Computed values

With r2SCAN meta-GGA, we obtain for CuGa (P2₁3) a mean interband contribution to Im ε between 800 and 2500 nm of 101.5, a ⟨σ_abs⟩/V over the 700–1350 nm band for a small sphere in H₂O of 1.8 μm² per μm³ and a ⟨σ_abs⟩/V over the 400–700 nm band for a small sphere in H₂O of 7.6 μm² per μm³.
Calculations on Ni₁₂Zn₂P₇ (R3̄) with r2SCAN meta-GGA yield a mean interband contribution to Im ε between 800 and 2500 nm of 24.8, a ⟨σ_abs⟩/V over the 700–1350 nm band for a small sphere in H₂O of 6.3 μm² per μm³ and a ⟨σ_abs⟩/V over the 400–700 nm band for a small sphere in H₂O of 26.2 μm² per μm³.
With r2SCAN meta-GGA, we obtain for half-Heusler TiIrSn a mean interband contribution to Im ε between 800 and 2500 nm of 9.6, a ⟨σ_abs⟩/V over the 700–1350 nm band for a small sphere in H₂O of 2.9 μm² per μm³ and a ⟨σ_abs⟩/V over the 400–700 nm band for a small sphere in H₂O of 13.1 μm² per μm³.
With r2SCAN meta-GGA, we obtain for CaPtSi₃ (I4mm) a mean interband contribution to Im ε between 800 and 2500 nm of 38.9, a ⟨σ_abs⟩/V over the 700–1350 nm band for a small sphere in H₂O of 5.2 μm² per μm³ and a ⟨σ_abs⟩/V over the 400–700 nm band for a small sphere in H₂O of 14.3 μm² per μm³.
With r2SCAN meta-GGA, we obtain for SrHf₂S₄ (P2/m) a mean interband contribution to Im ε between 800 and 2500 nm of 2.1, a ⟨σ_abs⟩/V over the 700–1350 nm band for a small sphere in H₂O of 24.5 μm² per μm³ and a ⟨σ_abs⟩/V over the 400–700 nm band for a small sphere in H₂O of 9.0 μm² per μm³.
Calculations on SrPtSb (P6̄m2) with r2SCAN meta-GGA yield a mean interband contribution to Im ε between 800 and 2500 nm of 8.9, a ⟨σ_abs⟩/V over the 700–1350 nm band for a small sphere in H₂O of 5.5 μm² per μm³ and a ⟨σ_abs⟩/V over the 400–700 nm band for a small sphere in H₂O of 23.0 μm² per μm³.
With r2SCAN meta-GGA, we obtain for TaRuSi (Pnma) a mean interband contribution to Im ε between 800 and 2500 nm of 27.4, a ⟨σ_abs⟩/V over the 700–1350 nm band for a small sphere in H₂O of 3.6 μm² per μm³ and a ⟨σ_abs⟩/V over the 400–700 nm band for a small sphere in H₂O of 11.2 μm² per μm³.
With r2SCAN meta-GGA, we obtain for YRu2Si2 (I4/mmm) a mean interband contribution to Im ε between 800 and 2500 nm of 22.1, a ⟨σ_abs⟩/V over the 700–1350 nm band for a small sphere in H₂O of 8.4 μm² per μm³ and a ⟨σ_abs⟩/V over the 400–700 nm band for a small sphere in H₂O of 18.0 μm² per μm³.